Simulation summary

Crystal, Space group, System, Functional, Remark, "Ordinary R_H at 295 K (H ∥ a, low-field limit, negative if electron-like) [×10⁻¹⁰ m³/C]", "295 K ordinary Hall coeff. (low field, B along b, − for electrons, + for holes) [×10⁻¹⁰ m³/C]", Ordinary weak-field Hall coefficient at 295 K with the field along the c axis (negative for electron-like carriers) [×10⁻¹⁰ m³/C], "Ordinary ⟨R_H⟩ (295 K, B → 0, orientation average) [×10⁻¹⁰ m³/C]"
orthorhombic Ge2Pt, "Pnnm, no. 58", "r2SCAN structure, axes c < a < b", r²SCAN+SOC + Boltzmann transport with a constant mean free path, the same calculation in r2SCAN missed its lab check, 10.7, 3.65, 6.08, 6.82